| crystal | space group | case | method | remark | substitution energy E_sub [eV] |
|---|---|---|---|---|---|
| Co7Si | Fm-3m | antimony substituting for silicon, 1 in 4 | SevenNet-0 (machine-learned potential) | - | 1.66 |
| 4H-carborundum | P63mc | gold substituting for silicon (site 2 of 2), 1 in 16 | SG4 | - | 5.92 |
| ScIr6Si4 | P-6m2 | Bi substituting for Si (6-fold site), 1 in 12 | DFT-r2SCAN | - | 3.96 |
| NbWCr2 | P4/mmm | hafnium substituting for tungsten, 1 in 8 | DFT-r2SCAN | - | 0.48 |
| Sn2S3Te | - | Sb substituting for S (site 2 of 3) in a sheet, 1 in 18 | TM | doubtful: it includes the strain energy of another functional's geometry | 1.80 |
| CoAlCl6 | - | Rh substituting for Co in a sheet, 1 in 4 | DFT-HSE06 | doubtful: it includes the strain energy of another functional's geometry | -0.15 |
| Zr5Te4 | I4/m | cadmium substituting for zirconium (12-fold site), 1 in 15 | DFT-HSE06 | - | 1.07 |
| Hf5S4Se4Te2 | Cm | bismuth substituting for selenium (site 3 of 4), 1 in 8 | r2SCAN+D3(BJ)+SOC | doubtful: it includes the strain energy of another functional's geometry | 2.89 |
| Ga6AlAs7 | I-4m2 | S substituting for As (site 4 of 4), 1 in 14 | DFT-r2SCAN | - | 0.47 |
| Cd2Si2PAs3 | C2 | sulfur substituting for phosphorus, 1 in 4 | DFT-HSE06 | doubtful: it includes the strain energy of another functional's geometry | 0.81 |
| Pd7CuAs2 | I4/mmm | lead substituting for arsenic, 1 in 6 | DFT-r2SCAN | - | 0.94 |
| yttrium tetraboride | P4/mbm | calcium substituting for yttrium, 1 in 8 | optB88-vdW | doubtful: it includes the strain energy of another functional's geometry | 0.89 |
| PtPd2Al | Fmmm | lead substituting for aluminum, 1 in 8 | DFT-HSE06 | - | 2.06 |
| Mo3Al8 | C2/m | Pb substituting for Al (site 4 of 4), 1 in 24 | DFT-PBEsol | - | 2.91 |
| GaAl6NP6 | Cm | cadmium substituting for aluminum (site 2 of 6), 1 in 18 | PET-OMAD-S (machine-learned potential) | - | 1.81 |
| L12 trinickel silicide | - | lead substituting for silicon, 1 in 8 | DFT-PBEsol | - | 3.16 |
| TiTa2AlC2 | P63/mmc | silicon substituting for aluminum, 1 in 8 | BEEF-vdW | doubtful: it includes the strain energy of another functional's geometry | 0.23 |
| Ni2VPO7 | Cm | chromium substituting for nickel, 1 in 6 | DFT-PBEsol | - | -2.53 |
| InGa2AlP4 | I-4 | Si substituting for P, 1 in 16 | DFT-PBEsol | doubtful | 1.85 |
| Au3Ag2Bi3 | P63/mcm | Zn substituting for Ag, 1 in 8 | PET-OMAD-S (machine-learned potential) | - | -0.21 |
| Ta2W3S5Se5 | Cm | phosphorus substituting for selenium (site 1 of 5), 1 in 15 | MACE-MPA-0 (machine-learned potential) | doubtful: it includes the strain energy of another functional's geometry | 0.95 |
| TiMo2AlC2 MAX phase | - | rhenium substituting for molybdenum, 1 in 16 | DFT-r2SCAN | - | 0.44 |
| ZrRuNiIn | F-43m | hafnium substituting for zirconium, 1 in 8 | MACE-MPA-0 (machine-learned potential) | - | -0.16 |
| SrCu4As2 | P42/mnm | silver substituting for copper, 1 in 16 | r2SCAN-L | doubtful: it includes the strain energy of another functional's geometry | 0.13 |